compound	space group	case	theory	remark	result	experiment
Pb3ICl5	-	sheet	revPBE	-	reciprocal of the direction-averaged inverse hole effective mass 2.152 m_0	-
LaLuF6	P2/m, No. 10	-	DFT (PBE)	-	reciprocal of the direction-averaged inverse hole effective mass 3.760 m_0	-
hexagonal mercury oxide	-	-	PBE+D3(BJ)	doubtful	reciprocal of the direction-averaged inverse hole effective mass 1.741 m_0	-
selenium	P3_121, No. 152	+3% (0001) biaxial strain	PBE+D3(BJ)	-	reciprocal of the direction-averaged inverse hole effective mass 0.289 m_0; E_strained − E_unstrained 3.655 meV/atom; average in-plane normal stress (+ tensile, − compressive) 0.740 GPa	unstrained Se (trigonal, P3121): hole mass 1.4 m_e (density-of-states)
CaCu2O4	I41/a	-4.5% biaxial strain in the (001) plane	DFT (r2SCAN)	doubtful	reciprocal of the direction-averaged inverse hole effective mass 3.486 m_0	-
Ba2LaTaO6	C2/m, No. 12	-	DFT (PBE)	doubtful	reciprocal of the direction-averaged inverse hole effective mass 1.775 m_0	-
Zn2As2O7	C2/m	+2% uniaxial strain along [010]	DFT (PBE)	-	reciprocal of the direction-averaged inverse hole effective mass 1.781 m_0; E_strained − E_unstrained 1.249 meV/atom; stress along the uniaxial loading direction (positive for tension) 1.635 GPa	-
Al2TeSe	R3m, No. 160	-	DFT (LDA)	-	reciprocal of the direction-averaged inverse hole effective mass 0.301 m_0; shear modulus (VRH average) 18.75 GPa; modulus of elasticity (Hill average) 47.00 GPa; elastic stiffness constant C11 86.33 GPa; elastic stiffness constant C12 23.28 GPa	-